Computed values

Formula, Symmetry, Method, HSE06-D4 Ead of F [eV]
CaY₂O₄(0 0 1) slab, Pnma, the study of adsorption in HSE06+D4 (starting from r2SCAN's structures), 0.56
Ca₅ZnO₆(1 3 1) slab, C2/m, the study of adsorption in HSE06+D4 (starting from r2SCAN's structures), 0.797